Sn₂Zn₂SbAs₃ [No. 5]; derived from HSE06, and from the study of doping limits (r²SCAN+rVV10, against HSE06's band edges); Fermi energy range ΔEF between the two doping limits: 1.04 eV